Calculated properties

According to transition-state theory on r2SCAN+rVV10, the reaction SiCl2(g) + H* → SiHCl2* (insertion in a surface bond) at a surface Si atom at a step's edge on hydrogen-terminated Si(001)-2×1 surface with SB steps in the non-rebonded configuration (4.73 nm² simulation cell) (remark: not checked against measurements) has a log10 of the reaction rate per free site in s⁻¹ from the gas at 1 Torr and 400 °C of 0.4, a log10 of the reaction rate per free site in s⁻¹ from the gas at 1 Torr and 600 °C of 0.6, a log10 of the reaction rate per free site in s⁻¹ from the gas at 1 Torr and 800 °C of 0.7, a log10 of the reaction rate per free site in s⁻¹ from the gas at 1 Torr and 1000 °C of 0.9, a lg(k/s⁻¹), adsorbed state → TS, at 400 °C of 8.0 and a lg(k/s⁻¹), adsorbed state → TS, at 600 °C of 8.9.
At the rev-vdW-DF2//r2SCAN+rVV10 level, a neutral Pb atom on Si's site in Cl-terminated Si(001)-(2×1) (2.36 nm² simulation cell) (remark: r2SCAN+rVV10 missed its lab check) shows a segregation energy from layer 9 to layer 6, negative if favorable of -0.02 eV.
At the r2SCAN-D4//ωB97X-D3(BJ) level, the gas-phase dissociative electron attachment e⁻ + Al(tBu)2 → Al(tBu) + tBu⁻ (remark: not checked against measurements) shows a thermochemical reaction threshold ΔE(0 K) of 1.61 eV.
According to r2SCAN, Sb-doped 3C-SiC (F-43m) with 3.7% of the Si sites substituted (1.8×10²¹ cm⁻³) (periodically doped with neutral impurities, r2SCAN cell parameters from before doping, excluding SOC) (remark: not checked against measurements) has a cell volume times rms matrix element of the dopant potential between conduction states separated by 0.96 Å⁻¹ and lying 0.89 eV from the band edge of 4 eV Å³.
At the harmonic transition-state theory on r2SCAN+rVV10//rev-vdW-DF2 level, the reaction CCCHCCF2* → CCCHCCF* + F* on Al-terminated θ-CuAl2(001) (remark: the same calculation in rev-vdW-DF2 missed its lab check on barriers) shows a log₁₀ of the forward rate constant k_f (s⁻¹) at 200 °C of 9.4, a log₁₀ of the forward rate constant k_f (s⁻¹) at 300 °C of 10.0, a log₁₀ of the forward rate constant k_f (s⁻¹) at 400 °C of 10.4 and a log10 of the reverse rate coefficient in s⁻¹ per surface site at 300 °C, for unit coverages of the reacting species of -8.6.
At the HSE06 on r2SCAN+rVV10 geometries level, a slab model of the orthorhombic Pca21 ZrO2 (010) surface (free-standing, 6 cation layers) (polar axis along c, 2 H2O adsorbed on each surface per 27 Å² cell) (remark: this method missed its lab check; sensitive to the arrangement of H; the k-mesh can miss a band edge) shows an IE from the bulk valence band edge (two-face mean) of 8.00 eV.
According to HSE06 on r2SCAN+rVV10 geometries, the H-MoSTe/MoSe2 van der Waals bilayer with AbA CbC stacking (Janus monolayer on top, ordered Te-Mo-S upward) (stacking listed bottom to top, anions in uppercase, layers strained to a common in-plane lattice constant) (remark: not checked against measurements) has a calculated bandgap of 0.97 eV.
At the HSE06 level, a Hf_Si-V_O pair in quartz (SiO2) in P3221, No. 154 (charge -1, spin 1/2, about C1 symmetry, nucleus: O with 2 Si at 1.60 to 1.62 Å, 3.58 Å from the atom with the most spin) (remark: a lower, rearranged state exists) shows a smallest-magnitude principal value of the ¹⁷O hyperfine tensor of -10.9 MHz, an intermediate-magnitude principal value of the ¹⁷O hyperfine tensor of -11.1 MHz, a ¹⁷O A-tensor eigenvalue of largest magnitude of -14.2 MHz and a core-polarisation term of the isotropic ¹⁷O HFCC of 0.49 MHz.
At the rev-vdW-DF2//r2SCAN+rVV10 level, the reaction Hf(OiPr)4 → Hf(OiPr)3* + OiPr* (Hf(OiPr)4 = tetraisopropoxohafnium) at a full inhibitor layer of acetylacetone (enol) (bound by Hacac → C5H7O2* + ½ H2; 2.7 per nm²) on bare Cu(111) surface (1.48 nm² periodic slab model) (remark: not checked against measurements; a product has no bond to the surface, and might desorb; includes a rearrangement of the surface; the inhibitors move aside, over an unknown barrier) shows an E(adsorbed products) − E(separated reactants) of -1.41 eV.
At the HSE06 level, B_O in cubic Y2O3 (remark: a further charge may be stable) shows a maximum stable charge state of 5 e.
According to r2SCAN on r2SCAN+rVV10 geometries, one Ar atom in hydrogenated amorphous SiCN with 21 atomic percent hydrogen (simulated as Si46N32C26H28) (lowest-energy interstitial site of one cell, centre 2.54 Å from the nearest pristine host atom, shortest contact with the host Ar···H 2.57 Å) (remark: not checked against measurements; the glass is a bond-switching model) has a solution energy (relative to the free gas, negative if bound) of -0.07 eV.
At the ωB97M-V//ωB97X-D3(BJ) level, the gas-phase reaction MoO2Br2 + SiH3OH → MoO2(OSiH3)Br + HBr (second reactant: a molecular model of a lone silanol, in its smallest model; surface modeled: silica) (remark: not checked against measurements) shows a ΔH‡ (298 K, singlet path, vs. separated reactants) of 36.9 kJ/mol.
At the rev-vdW-DF2 level, the reaction Ni(CH2CHCH2)* → Ni(CH2CHCH)* + H* on Si-terminated NiSi2(111) (remark: this method missed its lab check; the barrier may be too low, as DFT didn't follow the whole path) shows an activation energy from the adsorbed reactant of 1.89 eV.
At the PBEsol level, the (8 -9 1 12)/(3 2 -5 -18) asymmetric grain boundary (64°) in hcp Ru (remark: not checked against measurements) shows a GB energy of 2.25 J/m².
At the r2SCAN level, 4H-SiC (P63mc) doped with indium to 1.0×10²¹ cm⁻³ (2.08% of the silicon sites) (ordered neutral h-site dopants, 4 C neighbors, undoped-host lattice (r2SCAN), site sym. 3m, w/o SOC) (remark: not checked against measurements; another form is close in energy, and other methods may prefer it) shows an E_VBM − E_F of 0.115 eV and a Fermi level position below the conduction band minimum of 2.683 eV.
At the LDA on r2SCAN+rVV10 geometries level, a wurtzite GaN (0001) slab model (space group P63mc, 4 cation layers, no substrate) (3 H⁺ on the negative surface balanced by as many OH⁻ on the positive surface, adsorbed in a 35 Å² (2×2) cell) (remark: not checked against measurements; sensitive to the arrangement of H) shows a vacuum level step across the film (positive-polarization side minus negative-polarization side) of 0.69 eV.